trigonal BaOTeZn (P3m1, trigonal)
functional: DFT-LDA
harmonic mean of the directional hole effective masses: 0.270 m_e

tetragonal Al₂GaInP₄ (P4̄2m, tetragonal)
functional: r2SCAN meta-GGA
density ρ: 3.480 g cm⁻³
avg. NN distance r_NN: 2.396 Å
a-axis length: 5.580 Å
c: 5.555 Å
average P-site bond length (4 nearest neighbors): 2.414 Å

orthorhombic PtTa (Pmma, orthorhombic), -2% [001] uniaxial strain
functional: MACE-MPA-0 (machine-learned potential)
energy difference ΔE with respect to the unstrained lattice: 6.716 meV per atom
uniaxial normal stress (compression negative): -6.626 GPa

rhombohedral Al₄As₃InP₂ (R3m, rhombohedral)
functional: MGGAC
harmonic mean of the directional hole effective masses: 0.368 m_e